Computed values

InGa3Al4P8 in R3m, Zn substituting for Al (site 2 of 4), 1 in 12 by DFT-HSE06 → theoretical largest gap near E<sub>F</sub> 1.903 eV, theoretical energy of the lowest unoccupied state relative to the highest occupied state 0.000 eV